Simulation summary

According to r2SCAN, Si (Ia-3) (+3% uniaxial strain along [110]) has a computed bandgap of 0.00 eV. Experiment gives unstrained Si (BC8, Ia-3) a band gap of 0.03 eV (direct).

At the rev-vdW-DF2 level, BrC₃N (P2₁/m, #11) (at 8 GPa) shows a computed bandgap of 2.26 eV.